Crystal & Symmetry & System & Method & Remark & Result \\
\hline
aminated (001)-oriented monoclinic HfO$_{2}$ with surface densities of 3.8 nm⁻² for bridging NH$_{2}$ and 3.8 nm⁻² for bridging OH & - & C atom (in C5HF6O2; bonded to O and 2 C; one of 2 alike) of reacted hexafluoroacetylacetone (enol) (split into C5HF6O2 (on Hf) and H (on O)), adsorbate coverage of 0.95 per nm² & r²SCAN+rVV10 & the surface is metastable, as it has a lower form; other products may be lower & bonded C–O distance 1.24 Å; shortest C–C bond length 1.41 Å; upper end of the C–C bond-length range 1.54 Å; height z (z = 0 at the top heavy atom of the adsorbate-free surface) 3.0 Å \\
α-Al2O3 & R-3c & C on Al's site next to Ca on Al's site, charge -3, C1 symmetry & PBEsol at r²SCAN's lattice & - & defect bond length d_C-O (shortest) 1.405 Å \\